DFT results

crystal; space group; case; theory; adsorption energy ΔE_O calculated with the BEEF-vdW functional [eV]
InNi4Tb; F-43m; (100) surface; BEEF-vdW, on RPBE's structures; -0.74